{"compound": "CsLaMoO6Ra", "space_group": "F-43m, No. 216", "method": "HSE06", "magnetization M [μB/atom]": 0.0}
{"compound": "AgAlSr", "space_group": "P6_3/mmc, No. 194", "method": "r2SCAN", "magnetization M [μB/atom]": 0.0}
{"compound": "PtAu2O5", "space_group": "P-1", "method": "r2SCAN", "remark": "the magnetic order is undecided", "magnetization M [μB/atom]": 0.0}
{"compound": "MoO5Sc2", "space_group": "Pnnm, No. 58", "method": "r2SCAN", "magnetization M [μB/atom]": 0.0}
{"compound": "NiGaF5", "space_group": "C2", "method": "r2SCAN+U", "magnetization M [μB/atom]": 0.0}
{"compound": "BaSe5Ti2", "space_group": "I4/mmm, No. 139", "method": "r2SCAN", "remark": "the magnetic order is undecided", "magnetization M [μB/atom]": 0.1}
{"compound": "GeMnTi6", "space_group": "Pmma, No. 51", "method": "r2SCAN", "magnetization M [μB/atom]": 0.0}
{"compound": "InRu2Sb5", "space_group": "P4/mmm, No. 123", "method": "r2SCAN+rVV10", "remark": "the magnetic order is undecided", "magnetization M [μB/atom]": 0.0}
{"compound": "Cr2Co3H6", "space_group": "C2/m", "method": "r2SCAN", "magnetization M [μB/atom]": 0.0}
{"compound": "CuHfO5V", "space_group": "P1, No. 1", "method": "r2SCAN", "magnetization M [μB/atom]": 0.0}
{"compound": "K7LiSi8", "space_group": "Pa-3, No. 205", "method": "r2SCAN", "magnetization M [μB/atom]": 0.0}
{"compound": "CuNiSi2", "space_group": "P4_2/nmc, No. 137", "method": "r2SCAN", "magnetization M [μB/atom]": 0.0}